Relaxed structures from a DFT study of Ga on Ge's site at the 90° Shockley partial in Ge (Fd-3m)

They can include metastable forms and reference structures, such as a clean host or a free molecule. Learned potentials proposed many of the starting structures, and made any amorphous part.

The defect in the dipole's cell (GaGe575, charge +1), relaxed in r2SCAN:
576
Lattice="19.6666 -19.7399 -0.006 21.9507 19.7399 -0.0039 0 0 16.0607" pbc="T T T"
Ge 17.177 -13.555 0.047
Ge 24.101 -13.555 0.04
Ge 19.49 -12.736 0.038
Ge 26.37 -12.688 0.028
Ge 12.452 -10.284 0.033
Ge 14.789 -9.45 -0.003
Ge 32.072 6.048 0.035
Ge 34.404 6.951 0.045
Ge 27.42 9.459 -0.002
Ge 22.753 10.283 -0.006
Ge 29.756 10.299 0.034
Ge 15.839 12.702 0.032
Ge 22.718 12.749 0.042
Ge 18.108 13.568 0.045
Ge 21.934 -16.852 0.104
Ge 17.291 -16.019 0.098
Ge 7.801 -6.939 0.061
Ge 10.133 -6.04 0.052
Ge 10.121 -3.518 0.075
Ge 33.17 -3.018 0.111
Ge 5.281 -2.867 0.119
Ge 36.935 2.884 0.105
Ge 9.041 3.03 0.118
Ge 32.111 3.522 0.053
Ge 4.54 3.728 0.104
Ge 25.031 13.568 0.051
Ge 18.002 16.024 0.103
Ge 24.923 16.032 0.099
Ge 20.276 16.866 0.109
Ge 39.624 -0.41 0.202
Ge 2.585 0.423 0.208
Ge 4.939 -0.406 0.273
Ge 37.271 0.421 0.266
Ge 32.728 -0.641 0.541
Ge 9.486 0.652 0.551
Ge 30.348 -0.649 1.48
Ge 11.862 0.666 1.491
Ge 16.447 -0.414 1.76
Ge 23.405 -0.399 1.818
Ge 18.806 0.413 1.821
Ge 25.766 0.428 1.753
Ge 29.776 -10.222 1.933
Ge 32.088 -7.086 1.928
Ge 25.229 -6.982 1.936
Ge 20.661 -6.161 1.938
Ge 27.529 -6.178 1.911
Ge 20.777 -3.695 1.895
Ge 27.59 -3.738 1.87
Ge 13.729 -3.63 1.899
Ge 29.903 -3.03 1.855
Ge 16.13 -2.864 1.89
Ge 23.109 -2.854 1.882
Ge 19.102 2.867 1.886
Ge 26.083 2.879 1.884
Ge 12.308 3.047 1.862
Ge 28.487 3.641 1.882
Ge 21.433 3.708 1.894
Ge 14.62 3.754 1.873
Ge 14.681 6.194 1.918
Ge 21.55 6.173 1.941
Ge 16.982 6.997 1.938
Ge 23.88 6.998 1.948
Ge 10.121 7.103 1.936
Ge 12.434 10.238 1.939
Ge 22.952 -12.731 2.041
Ge 15.965 -10.271 2.01
Ge 22.914 -10.271 1.992
Ge 18.294 -9.454 1.995
Ge 11.288 -9.423 2.043
Ge 25.206 -9.431 1.979
Ge 18.331 -6.986 1.95
Ge 11.303 -6.914 2.047
Ge 34.363 -6.246 2.04
Ge 13.661 -6.116 1.958
Ge 28.55 6.127 1.953
Ge 7.848 6.258 2.048
Ge 30.91 6.921 2.034
Ge 17.005 9.445 1.983
Ge 30.92 9.431 2.04
Ge 23.915 9.466 1.997
Ge 19.297 10.284 1.996
Ge 26.244 10.281 2.009
Ge 19.258 12.744 2.046
Ge 18.479 -16.845 2.113
Ge 20.773 -16.018 2.104
Ge 13.663 -13.586 2.064
Ge 20.656 -13.558 2.052
Ge 15.988 -12.747 2.05
Ge 6.592 -6.141 2.073
Ge 34.298 -3.814 2.106
Ge 6.51 -3.666 2.114
Ge 36.521 -2.882 2.115
Ge 8.829 -2.767 2.122
Ge 33.374 2.782 2.111
Ge 5.689 2.898 2.122
Ge 35.699 3.676 2.098
Ge 7.912 3.826 2.113
Ge 26.219 12.756 2.053
Ge 21.552 13.571 2.056
Ge 21.44 16.032 2.108
Ge 23.734 16.858 2.115
Ge 1.471 -0.415 2.21
Ge 40.741 0.428 2.202
Ge 36.158 -0.428 2.299
Ge 6.051 0.445 2.304
Ge 8.431 -0.324 2.489
Ge 33.776 0.339 2.481
Ge 12.927 -0.313 3.572
Ge 29.287 0.328 3.567
Ge 26.887 -0.408 3.737
Ge 15.324 0.424 3.743
Ge 19.93 -0.416 3.834
Ge 22.282 0.429 3.832
Ge 28.63 -9.44 3.943
Ge 28.631 -7.02 3.923
Ge 30.948 -6.318 3.923
Ge 24.114 -6.142 3.938
Ge 30.95 -3.916 3.889
Ge 17.282 -3.697 3.904
Ge 24.223 -3.68 3.894
Ge 19.641 -2.873 3.899
Ge 26.54 -2.855 3.87
Ge 12.559 -2.763 3.898
Ge 29.652 2.779 3.889
Ge 15.67 2.871 3.873
Ge 22.571 2.886 3.898
Ge 17.987 3.695 3.895
Ge 24.931 3.709 3.898
Ge 11.259 3.932 3.894
Ge 18.097 6.157 3.942
Ge 11.262 6.334 3.932
Ge 13.579 7.035 3.929
Ge 13.58 9.455 3.95
Ge 26.371 -12.687 4.044
Ge 19.458 -10.271 4.008
Ge 26.338 -10.251 3.991
Ge 14.79 -9.45 4.014
Ge 21.769 -9.445 3.994
Ge 14.822 -6.964 3.971
Ge 21.804 -6.98 3.951
Ge 17.174 -6.165 3.953
Ge 25.037 6.177 3.952
Ge 20.407 6.993 3.952
Ge 27.391 6.974 3.966
Ge 20.441 9.458 3.999
Ge 27.419 9.459 4.013
Ge 15.873 10.264 3.995
Ge 22.752 10.283 4.009
Ge 29.758 10.291 4.048
Ge 15.839 12.7 4.048
Ge 21.939 -16.852 4.119
Ge 17.287 -16.02 4.11
Ge 17.178 -13.556 4.065
Ge 24.101 -13.555 4.055
Ge 19.491 -12.737 4.054
Ge 12.452 -10.283 4.051
Ge 7.802 -6.944 4.073
Ge 10.133 -6.042 4.067
Ge 10.121 -3.519 4.089
Ge 33.17 -3.015 4.125
Ge 5.28 -2.865 4.134
Ge 36.927 2.882 4.123
Ge 9.04 3.03 4.133
Ge 32.093 3.53 4.08
Ge 4.544 3.729 4.119
Ge 32.073 6.052 4.061
Ge 34.407 6.952 4.065
Ge 22.718 12.749 4.057
Ge 18.108 13.569 4.059
Ge 25.03 13.568 4.066
Ge 18.001 16.027 4.118
Ge 24.924 16.032 4.114
Ge 20.275 16.866 4.124
Ge 39.624 -0.409 4.216
Ge 2.587 0.424 4.223
Ge 4.94 -0.405 4.288
Ge 37.269 0.42 4.284
Ge 32.727 -0.636 4.561
Ge 9.486 0.652 4.566
Ge 30.349 -0.649 5.503
Ge 11.862 0.666 5.506
Ge 16.447 -0.414 5.775
Ge 23.405 -0.399 5.833
Ge 18.806 0.413 5.835
Ge 25.765 0.428 5.771
Ge 29.776 -10.223 5.948
Ge 32.088 -7.086 5.943
Ge 27.53 -6.178 5.926
Ge 20.777 -3.695 5.911
Ge 27.59 -3.737 5.887
Ge 13.729 -3.63 5.914
Ge 29.903 -3.031 5.873
Ge 16.13 -2.864 5.904
Ge 23.108 -2.854 5.898
Ge 19.102 2.867 5.899
Ge 26.082 2.879 5.901
Ge 12.308 3.047 5.877
Ge 28.486 3.641 5.91
Ge 21.433 3.708 5.907
Ge 14.62 3.754 5.889
Ge 14.681 6.194 5.934
Ge 15.965 -10.271 6.027
Ge 22.914 -10.271 6.007
Ge 18.294 -9.454 6.01
Ge 25.206 -9.43 5.994
Ge 18.331 -6.986 5.966
Ge 25.229 -6.982 5.952
Ge 20.661 -6.161 5.953
Ge 13.661 -6.116 5.974
Ge 28.55 6.127 5.972
Ge 21.55 6.174 5.956
Ge 16.982 6.996 5.954
Ge 23.88 6.998 5.964
Ge 10.121 7.102 5.951
Ge 17.005 9.444 5.999
Ge 23.915 9.466 6.012
Ge 12.434 10.238 5.955
Ge 19.297 10.284 6.01
Ge 26.244 10.281 6.025
Ge 18.481 -16.845 6.124
Ge 20.774 -16.018 6.116
Ge 13.663 -13.586 6.086
Ge 20.657 -13.558 6.068
Ge 15.989 -12.747 6.067
Ge 22.952 -12.73 6.056
Ge 11.288 -9.423 6.061
Ge 11.303 -6.914 6.062
Ge 34.362 -6.245 6.054
Ge 6.592 -6.142 6.086
Ge 34.297 -3.812 6.12
Ge 6.51 -3.667 6.127
Ge 36.521 -2.882 6.131
Ge 8.829 -2.767 6.137
Ge 33.375 2.783 6.127
Ge 5.688 2.898 6.139
Ge 35.699 3.677 6.119
Ge 7.912 3.826 6.13
Ge 7.848 6.258 6.063
Ge 30.91 6.921 6.062
Ge 30.92 9.431 6.058
Ge 19.258 12.744 6.061
Ge 26.219 12.756 6.068
Ge 21.552 13.571 6.071
Ge 21.44 16.032 6.122
Ge 23.734 16.858 6.13
Ge 1.471 -0.415 6.224
Ge 40.741 0.428 6.216
Ge 36.157 -0.428 6.318
Ge 6.051 0.445 6.32
Ge 8.431 -0.325 6.504
Ge 33.776 0.34 6.501
Ge 12.928 -0.313 7.588
Ge 29.288 0.332 7.588
Ge 19.928 -0.416 7.848
Ge 26.888 -0.407 7.755
Ge 15.325 0.424 7.758
Ge 22.28 0.429 7.847
Ge 28.631 -7.021 7.939
Ge 30.947 -6.319 7.939
Ge 30.949 -3.917 7.907
Ge 17.282 -3.697 7.919
Ge 24.223 -3.68 7.91
Ge 19.64 -2.873 7.914
Ge 26.54 -2.854 7.886
Ge 12.559 -2.762 7.913
Ge 29.657 2.783 7.916
Ge 15.672 2.871 7.888
Ge 22.568 2.886 7.911
Ge 17.989 3.694 7.91
Ge 24.925 3.709 7.912
Ge 11.259 3.932 7.91
Ge 11.262 6.334 7.947
Ge 13.579 7.035 7.945
Ge 19.458 -10.27 8.023
Ge 26.337 -10.252 8.007
Ge 14.789 -9.45 8.03
Ge 21.77 -9.444 8.009
Ge 28.629 -9.441 7.958
Ge 14.822 -6.965 7.986
Ge 21.804 -6.98 7.966
Ge 17.174 -6.165 7.968
Ge 24.114 -6.142 7.953
Ge 18.097 6.156 7.958
Ge 25.038 6.177 7.967
Ge 20.407 6.993 7.967
Ge 27.392 6.973 7.987
Ge 13.58 9.456 7.965
Ge 20.441 9.458 8.014
Ge 27.421 9.459 8.028
Ge 15.872 10.265 8.01
Ge 22.753 10.283 8.025
Ge 21.934 -16.852 8.135
Ge 17.294 -16.019 8.12
Ge 17.177 -13.555 8.082
Ge 24.101 -13.555 8.071
Ge 19.49 -12.736 8.069
Ge 26.37 -12.688 8.059
Ge 12.451 -10.285 8.068
Ge 7.801 -6.941 8.086
Ge 10.133 -6.041 8.082
Ge 10.121 -3.519 8.104
Ge 33.169 -3.015 8.14
Ge 5.281 -2.867 8.149
Ge 36.939 2.884 8.139
Ge 9.041 3.03 8.149
Ge 32.107 3.521 8.106
Ge 4.54 3.728 8.135
Ge 32.072 6.047 8.087
Ge 34.404 6.95 8.086
Ge 29.757 10.298 8.063
Ge 15.838 12.702 8.063
Ge 22.718 12.749 8.072
Ge 18.108 13.568 8.074
Ge 25.031 13.568 8.082
Ge 18.003 16.024 8.133
Ge 24.923 16.032 8.129
Ge 20.276 16.865 8.138
Ge 39.624 -0.41 8.23
Ge 2.586 0.423 8.238
Ge 4.939 -0.406 8.303
Ge 37.273 0.421 8.3
Ge 32.726 -0.638 8.581
Ge 9.486 0.652 8.582
Ge 30.345 -0.645 9.527
Ge 11.862 0.666 9.521
Ge 16.447 -0.413 9.79
Ge 23.403 -0.399 9.847
Ge 25.761 0.428 9.787
Ge 27.529 -6.179 9.941
Ge 20.776 -3.695 9.926
Ge 27.59 -3.738 9.902
Ge 13.73 -3.629 9.929
Ge 29.902 -3.028 9.887
Ge 16.131 -2.864 9.92
Ge 23.107 -2.854 9.913
Ge 18.807 0.413 9.85
Ge 19.103 2.867 9.915
Ge 26.077 2.879 9.91
Ge 12.309 3.047 9.892
Ge 28.476 3.631 9.938
Ge 21.434 3.708 9.923
Ge 14.621 3.754 9.904
Ge 14.682 6.194 9.949
Ge 15.965 -10.272 10.042
Ge 22.913 -10.272 10.023
Ge 29.775 -10.222 9.964
Ge 18.294 -9.454 10.025
Ge 25.205 -9.431 10.009
Ge 32.088 -7.086 9.959
Ge 18.331 -6.986 9.981
Ge 25.228 -6.983 9.967
Ge 20.66 -6.161 9.968
Ge 13.661 -6.115 9.989
Ge 28.557 6.121 9.987
Ge 21.551 6.173 9.971
Ge 16.983 6.996 9.969
Ge 23.881 6.997 9.98
Ge 10.121 7.103 9.967
Ge 17.005 9.445 10.014
Ge 23.916 9.465 10.027
Ge 12.434 10.239 9.97
Ge 19.297 10.284 10.026
Ge 26.245 10.281 10.04
Ge 18.473 -16.845 10.143
Ge 20.769 -16.019 10.134
Ge 13.658 -13.592 10.107
Ge 20.656 -13.559 10.083
Ge 15.982 -12.748 10.082
Ge 22.951 -12.731 10.072
Ge 11.288 -9.422 10.077
Ge 11.304 -6.914 10.077
Ge 34.361 -6.242 10.069
Ge 6.593 -6.143 10.102
Ge 34.297 -3.809 10.137
Ge 6.51 -3.668 10.143
Ge 36.524 -2.885 10.145
Ge 35.691 3.668 10.119
Ge 7.911 3.826 10.144
Ge 7.848 6.258 10.079
Ge 30.915 6.93 10.091
Ge 30.918 9.433 10.067
Ge 19.258 12.744 10.076
Ge 26.219 12.756 10.083
Ge 21.553 13.571 10.086
Ge 21.439 16.032 10.138
Ge 23.734 16.858 10.145
Ge 8.83 -2.767 10.152
Ge 1.469 -0.415 10.24
Ge 40.739 0.428 10.232
Ge 33.375 2.791 10.167
Ge 5.688 2.898 10.153
Ge 36.159 -0.434 10.33
Ge 6.051 0.445 10.334
Ge 8.43 -0.325 10.519
Ge 33.792 0.354 10.5
Ge 12.928 -0.313 11.603
Ge 29.263 0.344 11.603
Ge 26.882 -0.417 11.768
Ge 15.326 0.424 11.774
Ge 30.952 -3.913 11.92
Ge 17.283 -3.694 11.934
Ge 24.219 -3.684 11.925
Ge 19.641 -2.871 11.929
Ge 26.534 -2.859 11.9
Ge 12.559 -2.762 11.928
Ge 19.93 -0.415 11.864
Ge 22.282 0.429 11.862
Ge 29.68 2.778 11.914
Ge 15.672 2.871 11.904
Ge 22.571 2.887 11.928
Ge 17.989 3.694 11.925
Ge 24.929 3.707 11.928
Ge 11.259 3.932 11.925
Ge 19.457 -10.272 12.038
Ge 26.338 -10.251 12.022
Ge 14.791 -9.443 12.044
Ge 21.768 -9.446 12.025
Ge 28.629 -9.439 11.973
Ge 14.825 -6.96 12.001
Ge 21.802 -6.982 11.981
Ge 28.632 -7.019 11.954
Ge 30.948 -6.315 11.954
Ge 17.176 -6.162 11.983
Ge 24.112 -6.145 11.969
Ge 18.098 6.157 11.973
Ge 25.04 6.176 11.982
Ge 11.262 6.334 11.963
Ge 13.579 7.035 11.96
Ge 20.408 6.993 11.982
Ge 27.393 6.973 11.997
Ge 13.58 9.455 11.98
Ge 20.442 9.458 12.029
Ge 27.421 9.458 12.043
Ge 15.873 10.265 12.025
Ge 22.753 10.283 12.04
Ge 21.934 -16.852 12.15
Ge 17.278 -16.022 12.141
Ge 17.175 -13.557 12.095
Ge 24.101 -13.555 12.086
Ge 19.488 -12.738 12.084
Ge 26.37 -12.687 12.074
Ge 12.459 -10.282 12.081
Ge 7.802 -6.944 12.103
Ge 10.133 -6.041 12.097
Ge 10.121 -3.519 12.12
Ga 32.085 3.521 12.112
Ge 4.541 3.729 12.15
Ge 32.071 6.021 12.095
Ge 34.382 6.959 12.096
Ge 29.759 10.293 12.078
Ge 15.838 12.702 12.078
Ge 22.718 12.749 12.088
Ge 18.108 13.568 12.09
Ge 25.031 13.568 12.097
Ge 18.002 16.024 12.148
Ge 24.923 16.032 12.144
Ge 33.17 -3.004 12.155
Ge 5.281 -2.867 12.165
Ge 39.62 -0.409 12.247
Ge 36.917 2.885 12.156
Ge 9.04 3.03 12.164
Ge 20.275 16.866 12.154
Ge 4.939 -0.406 12.319
Ge 2.585 0.423 12.253
Ge 37.267 0.422 12.315
Ge 32.738 -0.622 12.586
Ge 9.486 0.652 12.597
Ge 30.351 -0.642 13.521
Ge 11.862 0.666 13.537
Ge 16.447 -0.413 13.806
Ge 25.762 0.428 13.799
Ge 20.776 -3.695 13.941
Ge 27.593 -3.736 13.915
Ge 13.73 -3.629 13.944
Ge 29.905 -3.024 13.901
Ge 16.131 -2.864 13.935
Ge 23.107 -2.854 13.928
Ge 23.404 -0.399 13.865
Ge 18.807 0.413 13.866
Ge 19.103 2.868 13.931
Ge 26.078 2.879 13.935
Ge 12.309 3.047 13.907
Ge 28.478 3.631 13.911
Ge 21.434 3.708 13.939
Ge 14.621 3.754 13.919
Ge 22.913 -10.271 14.038
Ge 29.775 -10.222 13.979
Ge 18.293 -9.455 14.04
Ge 25.206 -9.43 14.024
Ge 32.088 -7.086 13.973
Ge 18.331 -6.986 13.996
Ge 25.229 -6.982 13.982
Ge 20.66 -6.161 13.984
Ge 27.53 -6.177 13.957
Ge 13.661 -6.115 14.004
Ge 28.557 6.12 13.998
Ge 14.682 6.194 13.964
Ge 21.551 6.174 13.986
Ge 16.983 6.996 13.984
Ge 23.881 6.997 13.993
Ge 10.121 7.103 13.982
Ge 17.005 9.445 14.029
Ge 23.916 9.465 14.043
Ge 12.434 10.238 13.985
Ge 19.297 10.284 14.041
Ge 20.769 -16.019 14.148
Ge 13.657 -13.592 14.104
Ge 20.656 -13.558 14.098
Ge 15.982 -12.749 14.095
Ge 22.951 -12.731 14.087
Ge 15.965 -10.272 14.055
Ge 11.287 -9.422 14.087
Ge 11.304 -6.913 14.093
Ge 34.361 -6.243 14.084
Ge 6.593 -6.143 14.117
Ge 34.297 -3.81 14.149
Ge 33.369 2.773 14.128
Ge 7.848 6.258 14.094
Ge 30.914 6.934 14.069
Ge 30.917 9.436 14.093
Ge 26.245 10.281 14.055
Ge 19.258 12.744 14.091
Ge 26.219 12.756 14.098
Ge 21.553 13.571 14.101
Ge 18.473 -16.844 14.156
Ge 6.51 -3.668 14.158
Ge 36.523 -2.886 14.161
Ge 8.83 -2.767 14.167
Ge 40.739 0.428 14.247
Ge 5.688 2.898 14.168
Ge 35.683 3.668 14.159
Ge 7.912 3.826 14.159
Ge 21.44 16.032 14.153
Ge 23.734 16.858 14.161
Ge 1.469 -0.415 14.255
Ge 36.156 -0.434 14.347
Ge 6.051 0.445 14.349
Ge 8.43 -0.325 14.534
Ge 33.786 0.349 14.535
Ge 12.928 -0.313 15.618
Ge 29.288 0.335 15.608
Ge 26.89 -0.406 15.78
Ge 15.326 0.424 15.789
Ge 30.95 -3.916 15.933
Ge 17.282 -3.697 15.949
Ge 24.223 -3.679 15.94
Ge 19.64 -2.873 15.944
Ge 26.541 -2.853 15.914
Ge 12.559 -2.762 15.944
Ge 19.929 -0.416 15.88
Ge 22.28 0.429 15.878
Ge 29.659 2.787 15.922
Ge 15.671 2.871 15.919
Ge 22.568 2.886 15.946
Ge 17.989 3.694 15.941
Ge 24.925 3.709 15.944
Ge 11.259 3.932 15.94
Ge 26.337 -10.251 16.037
Ge 21.77 -9.444 16.04
Ge 28.629 -9.44 15.988
Ge 14.822 -6.964 16.016
Ge 21.804 -6.98 15.996
Ge 28.631 -7.021 15.969
Ge 30.947 -6.318 15.968
Ge 17.174 -6.165 15.998
Ge 24.114 -6.142 15.984
Ge 18.097 6.157 15.988
Ge 25.038 6.177 15.998
Ge 11.262 6.334 15.978
Ge 13.579 7.035 15.975
Ge 20.407 6.993 15.997
Ge 27.392 6.973 16.006
Ge 13.58 9.456 15.995
Ge 20.441 9.458 16.045
Ge 15.873 10.265 16.04
Ge 19.458 -10.27 16.053
